DFT results

Q: What does r2SCAN+rVV10 give for a CrB (111) (Cmcm)/Cu (100) (Fm$\bar{3}$m) junction, fit 2?
A: The work of separation is 3.76 J/m², the shortest distance across is 1.97 Å and the contact potential is 0.500 eV.

Task: estimate the r2SCAN+rVV10 result for a CuI (11$\bar{2}$0) (P6$_{3}$mc)/SrSe (100) (Fm$\bar{3}$m) junction.
Answer: work of separation 0.364 J/m², shortest distance across 2.29 Å and interface dipole 1.03 eV